Computed values

[optB88-vdW//rev-vdW-DF2] the reaction Mo(CO)6* → Mo(CO)5* + CO* on Mo/N-terminated β-Mo2N(001) (remark: the same calculation in rev-vdW-DF2 missed its lab check; only an estimate, as no saddle converged): barrier height from the adsorbed reactant to the transition state = 0.36 eV, E_a,app (from the gas-phase reactant) = -3.09 eV
[DFT-r2SCAN] amorphous In-Zn oxide (In:Zn = 5:1), O atom (bonded to 3 In; 3.68 Å from the defect) at an O vacancy with one H 3.4 Å away (charge -1; as H on metal; the missing O was bonded to 3 In and 1 Zn; the metals nearest to the vacant site are In at 1.7 Å, In at 2.0 Å, In at 2.4 Å, In at 2.5 Å and Zn at 3.7 Å) (remark: not checked against measurements; a learned potential made the glass; the structure isn't a minimum in HSE06; it may ionize in a larger cell; metals trap two of the electrons, and in HSE06 such forms are almost never as stable as charge +1; without the cell's charged background, about 0.2 eV higher per unit of positive charge; with the core hole its sign may differ): initial-state O 1s core-level binding energy shift relative to the O average in the defect-free film = -0.36 eV, O 1s binding energy shift in the initial-state approximation, relative to the same atom without the defect = 0.04 eV
[RPBE//rev-vdW-DF2] the reaction HfCl4(g) + 5/2 SiHCl3(g) + 3/2 H2(g) → HfSi(s) + 3/2 SiCl4(g) + 11/2 HCl(g) (remark: this method missed its lab check, putting depositions too far uphill): ΔE_el for the reaction = 5.21 eV, reaction Gibbs energy at 200 °C with all gaseous species at partial pressures of 1 bar = 4.10 eV, reaction Gibbs energy at 300 °C with all gaseous species at partial pressures of 1 bar = 3.87 eV, reaction Gibbs energy at 400 °C with all gaseous species at partial pressures of 1 bar = 3.65 eV
[transition-state theory on r²SCAN+rVV10 with PBEsol's prefactor] individual Ag adatom at the Pt(111) B-step with triangular microfacets (remark: this method missed its lab check on barriers; the slab's magnetism may be an artefact): Γ_edge per path for hops along the step foot at 25 °C = 6.4e+06 s⁻¹, Γ_edge per path for hops along the step foot at 100 °C = 7.8e+07 s⁻¹, Γ_edge per path for hops along the step foot at 250 °C = 1.3e+09 s⁻¹, Γ_edge per path for hops along the step foot at 400 °C = 6.5e+09 s⁻¹
[r²SCAN with semicore states] amorphous In-Ga oxide (In:Ga = 2:1), In atom (bonded to 4 O at 1.99 to 2.20 Å), defect-free, quenched sample 5 (remark: such values missed their lab check, which had only other elements; a learned potential made the glass): ¹¹⁵In NMR quadrupolar coupling parameter C_Q = -363 MHz
[ωB97X-D3(BJ)] the gas-phase protolysis Hf(NH2)3Cl + NH3 → Hf(NH2)4 + HCl: Hf-N bond length in the first product (bond formed by the reaction) = 2.05 angstrom, first-product Mayer bond order for the newly created Hf–N bond = 1.09, charge on Hf in the first product from Hirshfeld population analysis = 0.78 e, new H–Cl bond length in the second product = 1.28 angstrom, BO_Mayer(H–Cl) of the new bond in product 2 = 0.99
[RPBE on r²SCAN geometries] an extra Zn atom in amorphous Ta39Al14N47, relaxed from the largest voids, mean over sites (remark: not checked against measurements; a learned potential made the glass; the glass settled further at some sites): solution energy with bulk zinc as the reference state = 1.81 eV
[binary-encounter-Bethe (BEB) theory on Hartree-Fock orbitals with an ωB97M-V threshold] gaseous Sb(iPr)Cl2, name: dichloro(isopropyl)antimony (remark: this method missed its lab check): maximum total EI cross section = 18.2 Å²
[LDA on rescaled PBEsol geometries] cobalt(557) surface in Fm-3m, No. 225, unreconstructed (111) vicinal (remark: not checked against measurements): work function = 5.18 eV; vs experiment: Co (fcc, Fm-3m): work function 5 eV
[finite-field PBEsol] β-Si3N4(0001) covered with NH2 (6.0 nm⁻²) and NH (6.0 nm⁻²), those unreacted N-H bonds that were held in place (22 per cell) around the step N-H* + SiMe2(NMe2)2 → N-SiMe2(NMe2)* + HNMe2, computational cell 1.5 nm² in area (remark: not checked against measurements; the product may have lower forms; each bond is taken as a local mode): post-reaction IR intensity summed over their stretching modes, with the field perpendicular to the surface = 193 km/mol
[rev-vdW-DF2] Ir(C2H4)2(acac) adsorbed on Ir(211) precovered with 7.7 NH per nm², 1.82 nm² cell, acac: acetylacetonate (remark: this method missed its lab check on clean surfaces): chemisorption or physisorption energy (negative if bound) = -1.46 eV
[binary-encounter-Bethe (BEB) theory on G0W0 levels//ωB97X-D3(BJ)] gaseous Mo(CF3)Cl5, name: pentachloro(trifluoromethyl)molybdenum (remark: not checked against measurements): total cross section for ionization by electron impact at 12 eV = 0.412 Å², total cross section for ionization by electron impact at 15 eV = 3.10 Å², total cross section for ionization by electron impact at 20 eV = 8.85 Å², total cross section for ionization by electron impact at 30 eV = 17.2 Å², total cross section for ionization by electron impact at 50 eV = 24.3 Å², total cross section for ionization by electron impact at 70 eV = 26.1 Å²
[RPBE on r²SCAN geometries] niobium disilicide in P6_222, No. 180, Sc substitutional on Nb, rich limits from the elemental reference phases or the onset of spontaneous vacancy formation, neglecting secondary compound phases (remark: not checked against measurements): defect formation energy of dissolved Sc, Nb-rich chemical potentials, bulk Sc reference = 0.53 eV, defect formation energy of dissolved Sc, Si-rich chemical potentials, bulk Sc reference = -1.05 eV
[harmonic transition-state theory on RPBE//rev-vdW-DF2] reaction Si3H8* → SiH3SiH2SiH2* + H* on Ru/Si-terminated CsCl-type RuSi(110) precovered with 12.3 F per nm², slab area 0.97 × 10⁻¹⁴ cm² per cell (remark: the layer has a lower arrangement that the search missed; the surface itself rearranges; counts from the reactant's rearranged layer; may include a further rebuilding of the surface): base-10 logarithm of the reaction probability per incident gas molecule at 300 °C, if not blocked by the layer = -18.2
[r²SCAN+rVV10] GaEt3 adsorbed on α-cristobalite SiO2(101) with 4.9 F per nm², undissociated, 0.61 molecules/nm²: closest nonbonded contact between adsorbate Ga and surface F = 2.54 angstrom, largest adsorption-induced change in Ga-C bond length = 0.010 angstrom
[r²SCAN+rVV10] fluorinated alpha-Al2O3(0001) with 15.3 bridging F/nm², following adsorption of 5.8 HF/nm², removal of one surface atom as H2O(g), periodic surface cell, 1.37 nm² in area (remark: not checked against measurements; a rebuilt layer, which a real surface needn't reach; an upper bound): ΔE_rem (minimum over sites found, any ligands supplied by the surface) = 1.78 eV
[optB86b-vdW on r²SCAN geometries] titanium nitride in Fm-3m, No. 225, Rh diffusing by the vacancy mechanism, substitutional on the Ti site, paired with V_Ti (remark: the same calculation in r2SCAN missed its lab check): diffusion activation energy at constant vacancy concentration = 2.60 eV
[DFT-r2SCAN] magnesium oxide in Fm-3m, No. 225, Cd substitutional on Mg, spin-polarized, total moment 1 μB at charge state +1 and 0 μB at charge state 0 (remark: one charge would lose its carrier to a band; this method missed its lab check): (0/+) charge transition level above the VBM = -0.05 eV, (0/+) charge transition level below the CBM = 5.74 eV
[DFT-PBEsol] 6-atom Sb cluster on hydroxylated monoclinic HfO2(-111), with 2.3 terminal OH and 2.3 bridging OH per nm², putative global minimum, unreacted with the surface (remark: the same calculation in r2SCAN+rVV10 missed its lab check; a cluster reacted with the surface in this method): energy gain per atom on clustering of isolated adatoms (positive if clustering is favorable) = 1.80 eV, dissociation energy for loss of one atom as an isolated adatom = 2.43 eV, E_b = (E_slab + n E_atom − E_cluster/slab)/n = 2.70 eV, dissociation energy into adsorbed 4-atom and 2-atom clusters = 1.04 eV, dissociation energy into adsorbed 3-atom and 3-atom clusters = 1.92 eV
[PBEsol ΔSCF on HSE06 geometries] SiO2 on the (001) surface of Si0.75Ge0.25 constrained in plane to the silicon lattice, O atom (bonded to 3 Si at 1.76 to 1.88 Å; 2.6 Å from the defect's centre; 1.6 Å into the Si0.75Ge0.25 from the interface) at interstitial H (charge +1; 0.4 Å into the amorphous SiO2 from the interface) in a stack (remark: atoms' shifts narrowly missed their lab check; one small model of the interface; the alloy is an ordered stand-in; includes a wider rearrangement of the stack; a final state kept from drawing electrons into an empty level): XPS binding-energy shift of O 1s from the same atom's defect-free value = 1.92 eV, initial-state term of ΔE_B(O 1s) relative to the same atom in the defect-free model = 2.43 eV, O 1s ΔBE, final-state part (with defect minus without, same atom) = -0.51 eV
[rev-vdW-DF2] SH/H-terminated Ge(100)-(2×1) (one of each per dimer, all SH on the same side of the dimer row), band of the Ge-S stretch of SH bonded to Ge (4 modes per cell), computational cell 1.3 nm² in area: mean harmonic wavenumber weighted by IR intensity = 362 cm⁻¹
[DFT-r2SCAN] Ru2Al3 in I4/mmm, No. 139, free-standing [110] nanowire (d = 0.44 nm), longitudinal transport at 300 K, one 5-atom Al3Ru2 unit per period (remark: not checked against measurements; magnetic here, unlike the bulk, perhaps spuriously; functionals differ widely on its moments; its moments gain little, and may vanish with more k-points): ballistic conductance G_b = 1.07 G₀, ballistic electrical conductance divided by cross-section area = 0.532 ×10¹⁵ S/m², ballistic G/A as a fraction of the bulk value = 1.04, σ/σ_bulk in the constant relaxation time approximation with τ = τ_bulk = 0.701, majority-spin fraction of the ballistic conductance = 47 %
[DFT-HSE06] MgZn7Se8 in F-43m, No. 216, Cu substitutional on Mg, ordered compound, μ_i set to the pure elements (remark: not checked against measurements): defect formation energy E^f for a mid-gap Fermi level = 2.40 eV, thermodynamically stable charge state at E_F = E_VBM + E_g/2 = -1 e, formation energy at the VBM for charge state 0 = 2.79 eV, formation energy at the VBM for charge state -1 = 3.65 eV
[RPBE on r²SCAN geometries] dinickel silicide in Pnma, No. 62, Be in solid solution, rich limits from the elemental reference phases or the onset of spontaneous vacancy formation, neglecting secondary compound phases (remark: not checked against measurements): equilibrium E_a for interstitial diffusion from the ground-state site, Ni-rich = 3.70 eV, equilibrium E_a for interstitial diffusion from the ground-state site, Si-rich = 2.44 eV
[r²SCAN on r²SCAN+rVV10 geometries] Na2Si2O5 glass, reaction Si-O + HF → Si-F + H-O of one molecule with one Si-O bond, at one 1.57 Å bond chosen for a low-energy saddle point, where the Si under attack has 4 O neighbours and the leaving O has 1 Si and 3 Na, its other bonds lying at 94°, 99° and 127° to this one (remark: the same calculation in r2SCAN+rVV10 missed its lab check on reaction energies; a learned potential made the glass; other bonds change too; the search is unsure in glasses with a metal; the attacked bond doesn't fully break): net reaction energy E_rxn (reference: molecule in vacuum and empty glass matrix, negative values favorable) = -1.04 eV
[binary-encounter-Bethe (BEB) theory on Hartree-Fock orbitals with an ωB97M-V threshold] gaseous Sn(tBu)(NMe2), name: (tert-butyl)(dimethylamido)tin (remark: this method missed its lab check): maximum total EI cross section = 22.9 Å²
[r²SCAN+rVV10] o-HfO2 (Pca2₁, polar) with 1.56% of O sites vacant and uncompensated, (001) film at 0% biaxial strain, Hf32O63 cell, lowest unconstrained path found for polarization reversal in 32 formula units (remark: not checked against measurements; a path that begins at a vacancy wasn't tried): ferroelectric switching barrier = 37.9 meV per formula unit
[collision-limit rate theory on ωB97M-V//ωB97X-D3(BJ)] metathesis reaction AlF3 + SnCl4 → AlClF2 + SnCl3F in the gas phase (remark: not checked against measurements; no saddle was found, and the real rate may be far lower): base-10 logarithm of an upper bound on the probability of reaction per collision (100 °C, high-pressure limit) = -6.2, base-10 logarithm of an upper bound on the probability of reaction per collision (200 °C, high-pressure limit) = -4.6, base-10 logarithm of an upper bound on the probability of reaction per collision (300 °C, high-pressure limit) = -3.6, base-10 logarithm of an upper bound on the probability of reaction per collision (400 °C, high-pressure limit) = -2.8
[harmonic transition-state theory on rev-vdW-DF2] the reaction Ni(CH2CHCH2)(Cp)* → Ni(CH2CCH2)(Cp)* + H* on Si-terminated NiSi2(111) precovered with 7.8 Cl per nm², 1.15 nm² cell (remark: this method missed its lab check on clean surfaces' barriers; the surface itself rearranges; the layer rearranges into a higher form than its reference, and a lower one may exist; may be too fast, as any rise to the separated fragments isn't counted): log₁₀ of the forward rate constant k_f (s⁻¹) at 200 °C = -18.4, log₁₀ of the forward rate constant k_f (s⁻¹) at 300 °C = -13.1, log₁₀ of the forward rate constant k_f (s⁻¹) at 400 °C = -9.4, base-10 logarithm of the reaction probability per incident gas molecule at 300 °C, if not blocked by the layer = -24.7
[r²SCAN on r²SCAN+rVV10 geometries] amorphous SiBCN with 8% H (modelled as Si28B24N54C8H10), one NO molecule, at one cell's bottleneck, in a ring of 5 Si, 2 B and 7 N atoms, centred 1.27 Å from the nearest atom of the undisturbed glass, closest contact N to H 2.08 Å (remark: not checked against measurements; the glass is a bond-switching model; the search can miss sites where the gas takes an electron or reacts; for the intact gas, which may also react with the glass; a structure isn't fully relaxed; another electronic state may be lower): activation energy for diffusion, from the most stable site to the top of the easiest path through the glass = 1.20 eV
[PBEsol + defect scattering theory] cobalt disilicide in Fm-3m, No. 225, Mg on Si's site near Si on Co's site (remark: not checked against measurements): dilute-limit defect resistivity per at.% = 9.32 μΩ cm per at.%
[DFT-HSE06] P-for-Ge substitution at the (Ge2O)≡Ge• dangling-bond site near GeO2 on Ge(001), in the germanium, 0.8 Å away from interface 1 (remark: one site in one model; this method missed its lab check): P-31 isotropic hyperfine constant (A_iso) on the maximum-spin atom, charge state +1 = 583.4 MHz